DFT results

F6KNaTi in No. 149 by HSE → calculated band gap 7.39 eV
F2O2Pd in No. 2 by evGW@r2SCAN → calculated band gap 3.08 eV
CoP2Si in No. 5 by DFT-LDA → calculated band gap 0.00 eV
Al2Ga2InSb5 in No. 119 by TASK → calculated band gap 1.06 eV
Ti4AsSbBi2 in P2/m by HSE → calculated band gap 0.00 eV
CrPt5 in P-62m by TM (remark: not the ground state) → calculated band gap 0.00 eV
Be2STe4Zn3 in No. 160 by r2SCAN+SOC → calculated band gap 1.19 eV
chalcopyrite copper indium diselenide by r2SCAN+SOC → calculated band gap 0.00 eV [measured: band gap = 1.02 eV (chalcopyrite)]
Sr2ScO3H in I4mm, on the lattice of Sr2AlO3H by GGA-PBEsol → calculated band gap 3.70 eV
AuRu2Y3 in No. 123, +1.5% [100] uniaxial strain by r2SCAN+rVV10 → calculated band gap 0.00 eV
CsKMg4P4Rb2 in No. 107 by vdW-DF2 → calculated band gap 1.19 eV
Al2Mn in No. 123, fixed MnGa2 cell by HSE → calculated band gap 0.00 eV
Al3As4In3Sb2 in No. 156 by HSE → calculated band gap 0.82 eV
Ga5N2As3 in R3m, on the lattice of Ga5N2P3 by HISS → calculated band gap 0.00 eV
Be5Pt in No. 216, -2.4% isotropic strain within the (001) plane by AM05 (remark: doubtful: the gap is so narrow that the bands may be crossed or inverted) → calculated band gap 0.08 eV
Mg2SnGeN4 in Pmn21 by HSE12s → calculated band gap 2.93 eV